Simulation summary

Crystal; Case; Method; Remark; Result
pristine W(110); "reaction [C6H13S]* + Hf(NMe2)4 → NMe2* + [C6H13S]Hf(NMe2)3 (Hf(NMe2)4 = tetrakis(dimethylamido)hafnium) at a full inhibitor layer of hexanethiol (bound by HexSH → C6H13S* + ½ H2; 6.1 per nm²), 1.48 nm² periodic slab, gas held at 10 Pa"; transition-state theory on rev-vdW-DF2//r2SCAN+rVV10; "not checked against measurements; from a constrained structure, not a true saddle; with estimated vibrations"; log10[k(250 °C)/s⁻¹] for the adsorbed precursor state reacting -106.7
pristine TiN(100); "reaction Y(MeCp)3 → C18H20Y* + H* (by C-H scission, on the surface's metal atoms; Y(MeCp)3 = tris(methylcyclopentadienyl)yttrium) at a full inhibitor layer of butanethiol (bound by BuSH → C4H9S* + ½ H2; 5.6 per nm²), 1.78 nm² periodic slab, gas held at 10 Pa"; transition-state theory on rev-vdW-DF2//r2SCAN+rVV10; "not checked against measurements; from a constrained structure, not a true saddle; its electronic state is in doubt; the inhibitors move aside, over an unknown barrier; the reference layer relaxed to a lower form; with estimated vibrations"; log10[k(250 °C)/s⁻¹] for the adsorbed precursor state reacting -39.1
a-HfO2 slab with 6.7 surface OH per nm²; "reaction HfCl4 → HfCl3* + Cl* at a full inhibitor layer of methanethiol (bound by MeSH + OH* → CH3S* + H2O; 3.3 per nm²), 1.19 nm² periodic slab, gas held at 10 Pa"; transition-state theory on optB88-vdW//r2SCAN+rVV10; "not checked against measurements; from a constrained structure, not a true saddle; one patch of a glass that a learned potential made; the constraint may raise the top; with estimated vibrations"; log10[k(250 °C)/s⁻¹] for the adsorbed precursor state reacting 2.9
pristine Ru(0001); "reaction HfCp2Me2 → C12H15Hf* + H* (by C-H scission; HfCp2Me2 = bis(cyclopentadienyl)dimethylhafnium) at a full inhibitor layer of acetic acid (bound by AcOH → C2H3O2* + ½ H2; 7.6 per nm²), 1.57 nm² periodic slab, gas held at 10 Pa"; transition-state theory on rev-vdW-DF2//r2SCAN+rVV10; "not checked against measurements; a surface atom is drawn up, over an unknown barrier; from a constrained structure, not a true saddle; the inhibitors move aside, over an unknown barrier; with estimated vibrations"; log10[k(250 °C)/s⁻¹] for the adsorbed precursor state reacting -45.2
methylated amorphous SiO2 with 2.8 Si-CH3/nm² and 1.4 OH/nm² (model of SiOCH); "reaction O-H* + AlH3(NMe3) → O-AlH2(NMe3)* + H2 (AlH3(NMe3) = trihydrido(trimethylamine)aluminium) at a full inhibitor layer of (dimethylamino)trimethylsilane (bound by SiMe3(NMe2) + H* → SiC3H9* + C2H7N; 0.7 per nm²), 1.45 nm² periodic slab, gas held at 10 Pa"; transition-state theory on HSE06-D3(BJ)//r2SCAN+rVV10; "not checked against measurements; one patch of a glass that a learned potential made; the slab may have a lower form; with estimated vibrations"; log10[k(250 °C)/s⁻¹] for the adsorbed precursor state reacting -2.1
pristine Cu(111); "reaction Hf(NMe2)4 → Hf(NMe2)3* + NMe2* (Hf(NMe2)4 = tetrakis(dimethylamido)hafnium) at a full inhibitor layer of butyltrihydroxysilane (bound by Si(nBu)(OH)3 → SiC4H11O3* + ½ H2; 5.4 per nm²), less one molecule per cell,, 1.48 nm² periodic slab, gas held at 10 Pa"; transition-state theory on optB88-vdW//r2SCAN+rVV10; "not checked against measurements; a surface atom is drawn up, over an unknown barrier; from a constrained structure, not a true saddle; the inhibitors move aside, over an unknown barrier; the reference layer relaxed to a lower form; with estimated vibrations"; log10[k(250 °C)/s⁻¹] for the adsorbed precursor state reacting -25.4
a-Al2O3 slab with 7.2 surface OH per nm²; "reaction O-H* + MoO2Cl2 → O-MoO2Cl* + HCl at a full inhibitor layer of pinacolborane (bound by HBpin + H* → BC6H12O2* + H2; 2.7 per nm²), 1.11 nm² periodic slab, gas held at 10 Pa"; transition-state theory on rev-vdW-DF2//r2SCAN+rVV10; "not checked against measurements; from a constrained structure, not a true saddle; one patch of a glass that a learned potential made; the slab has a lower form; with estimated vibrations"; log10[k(400 °C)/s⁻¹] for the adsorbed precursor state reacting 3.8
amorphous MoO3 with 4.1 OH per nm² (a model of molybdenum's native oxide); reaction Mo(C6H6)2 → Mo(C6H6)* + C6H6, 1.46 nm² cell, gas at 10 Pa; transition-state theory on rev-vdW-DF2//r2SCAN+rVV10; "this method missed its lab check on sticking probabilities; a higher saddle may lie on the way; a lower path may exist; from a constrained structure, not a true saddle; its electronic state is in doubt; one patch of a glass that a learned potential made; other bonds change too; the path was followed in a higher electronic state; with estimated vibrations"; log10[k(250 °C)/s⁻¹] for the adsorbed precursor state reacting 5.8
amorphous Si3N4 with 4.3 NH2 and 4.3 NH per nm²; "reaction [C7H5O2]* + Hf(NMe2)4 → NMe2* + [C7H5O2]Hf(NMe2)3 (Hf(NMe2)4 = tetrakis(dimethylamido)hafnium) at a full inhibitor layer of benzoic acid (bound by PhCOOH + NH2* → C7H5O2* + NH3; 4.3 per nm²), less one molecule per cell,, 1.16 nm² cell, gas at 10 Pa"; transition-state theory on HSE06-D3(BJ)//r2SCAN+rVV10; "not checked against measurements; from a constrained structure, not a true saddle; its edge-sharing tetrahedra may be unusually reactive; one patch of a glass that a learned potential made; the slab has a lower form; with estimated vibrations"; log10[k(250 °C)/s⁻¹] for the adsorbed precursor state reacting -36.8
wurtzite CoO(0001) with 5.7 bridging OH per nm² (a model of cobalt's native oxide); "reaction HfCl4 → HfCl3* + Cl* at a full inhibitor layer of (dimethylamino)trimethylsilane (bound by SiMe3(NMe2) + H* → SiC3H9* + C2H7N; 2.8 per nm²), 1.40 nm² cell, gas at 10 Pa"; transition-state theory on optB88-vdW//r2SCAN+rVV10; "not checked against measurements; this method nearly closes the oxide's gap; with estimated vibrations"; log10[k(250 °C)/s⁻¹] for the adsorbed precursor state reacting -3.7
Si0.5Ge0.5(100)-(2×1), with one H on each dimer atom; reaction Ge-H* + RuCp2 → Ge-Ru(C5H5)* + CpH (RuCp2 = bis(cyclopentadienyl)ruthenium), 1.22 nm² cell, gas at 10 Pa; transition-state theory on optB88-vdW//r2SCAN+rVV10; "r2SCAN+rVV10 missed its lab check on sticking probabilities; one random arrangement of the alloy; with estimated vibrations"; log10[k(250 °C)/s⁻¹] for the adsorbed precursor state reacting -2.2